DFT results

Calculations on orthorhombic tin telluride SnTe in Pnma, No. 62 with G₀W₀@r²SCAN, with spin-orbit coupling where it matters, at 300 K yield a G0W0 electron density-of-states effective mass of 0.69 mₑ. Calculations on monoclinic Ag6Si2O7 in P2/c, No. 13 with G₀W₀@r²SCAN, with spin-orbit coupling where it matters, at 300 K yield a G0W0 electron density-of-states effective mass of 0.54 mₑ. With G₀W₀@r²SCAN, with spin-orbit coupling where it matters, at 300 K, we obtain for rhombohedral Mg5SeS4 in R-3m, No. 166 a G0W0 electron density-of-states effective mass of 0.71 mₑ. With G₀W₀@r²SCAN, with spin-orbit coupling where it matters, at 300 K, we obtain for orthorhombic bismuth indium telluride BiInTe in Pnma, No. 62 a G0W0 electron density-of-states effective mass of 0.38 mₑ. Calculations on monoclinic strontium yttrium silver selenide Sr2YAg5Se6 in C2/m, No. 12 (start: r²SCAN, carriers: electrons) with G₀W₀@r²SCAN, with spin-orbit coupling where it matters, at 300 K yield a G0W0 electron density-of-states effective mass of 0.22 mₑ. With G₀W₀@r²SCAN, with spin-orbit coupling where it matters, at 300 K, we obtain for tetragonal AgInGeSe4 in I-4, No. 82 a G0W0 electron density-of-states effective mass of 0.16 mₑ. Calculations on tetragonal titanium tin oxide Ti2SnO6 in P42/mnm, No. 136 with G₀W₀@r²SCAN, with spin-orbit coupling where it matters, at 300 K yield a G0W0 electron density-of-states effective mass of 1.53 mₑ. With G₀W₀@r²SCAN, with spin-orbit coupling where it matters, at 300 K, we obtain for hexagonal In4Se3S in P63mc, No. 186 a G0W0 electron density-of-states effective mass of 0.15 mₑ. With G₀W₀@r²SCAN, with spin-orbit coupling where it matters, at 300 K, we obtain for AgInS2 in Pna21 a G0W0 electron density-of-states effective mass of 0.16 mₑ. Calculations on rhombohedral MgCN2 in R-3m, No. 166 with G₀W₀@r²SCAN, with spin-orbit coupling where it matters, at 300 K yield a G0W0 electron density-of-states effective mass of 1.52 mₑ. With G₀W₀@r²SCAN, with spin-orbit coupling where it matters, at 300 K, we obtain for TaVO5 in Pnma a G0W0 electron density-of-states effective mass of 0.81 mₑ. Calculations on trigonal cadmium zinc oxide CdZn3O4 in P3m1, No. 156 (start: HSE06, carriers: electrons) with G₀W₀@HSE06, with spin-orbit coupling where it matters, at 300 K yield a G0W0 electron density-of-states effective mass of 0.21 mₑ. With G₀W₀@r²SCAN, with spin-orbit coupling where it matters, at 300 K, we obtain for rhombohedral MgGa2Se2S2 in R-3m, No. 166 (start: r²SCAN, carriers: electrons) a G0W0 electron density-of-states effective mass of 0.19 mₑ. Calculations on SrNb2O4 in Pbcm with G₀W₀@r²SCAN, with spin-orbit coupling where it matters, at 300 K yield a G0W0 electron density-of-states effective mass of 2.83 mₑ. With G₀W₀@r²SCAN, with spin-orbit coupling where it matters, at 300 K, we obtain for tetragonal Cd2SnSiAs4 in I-4, No. 82 a G0W0 electron density-of-states effective mass of 0.05 mₑ. Calculations on kesterite Ag2ZnSnTe4 with G₀W₀@r²SCAN, with spin-orbit coupling where it matters, at 300 K yield a G0W0 electron density-of-states effective mass of 0.08 mₑ.